Ca2CdSb2 in Pnma was studied in AM05 (remark: doubtful: it includes the strain energy of another functional's geometry), where its ΔE_f equals -0.80 eV per atom.
Within r2SCAN+D3(BJ), Sn2GeSSe5 in Cm is found to have a ΔE_f of -0.36 eV per atom.